Crystal  System  Functional  Remark  Result
step N$_2$H$_4$* → NH$_2$NH* + H* on DMPD-precovered Ru(0001) (1.3 DMPD/nm²)  1.59 nm² cell, dmpd: 2,4-dimethylpentadienyl  harmonic transition-state theory on optB88-vdW//rev-vdW-DF2  the same calculation in rev-vdW-DF2 missed its lab check on clean surfaces' barriers  200 °C forward rate constant, log10(k/s⁻¹) 6.7; 300 °C forward rate constant, log10(k/s⁻¹) 7.9; 400 °C forward rate constant, log10(k/s⁻¹) 8.7; log₁₀(k_−1/s⁻¹), reverse step, per site with θ = 1 for each reacting adsorbate, T = 300 °C 1.5
reaction Ir(MeCp)(cod)* → Ir(MeCp)* + cod* on Ir(111) precovered with 1.2 (MeCp) per nm²  1.61 nm² cell, cod: 1,5-cyclooctadiene  harmonic transition-state theory on RPBE//rev-vdW-DF2  a lower path, on which other bonds change too, may exist; DFT didn't follow the whole path; may be too fast, as any rise to the separated fragments isn't counted; the reactant is unbound in this method, so this means little  200 °C forward rate constant, log10(k/s⁻¹) -16.5; 300 °C forward rate constant, log10(k/s⁻¹) -11.3; 400 °C forward rate constant, log10(k/s⁻¹) -7.6
dissociation of adsorbed CH$_3$CH(CH$_3$)OH into adsorbed CH$_3$CH(CH$_3$)O and H on F-precovered Rh(111) (9.9 F atoms per nm²)  in-plane cell area 1.01 nm²  harmonic transition-state theory on rev-vdW-DF2  this method missed its lab check on clean surfaces' barriers; may be too fast, as any rise to the separated fragments isn't counted  200 °C forward rate constant, log10(k/s⁻¹) -2.8; 300 °C forward rate constant, log10(k/s⁻¹) 0.2; 400 °C forward rate constant, log10(k/s⁻¹) 2.3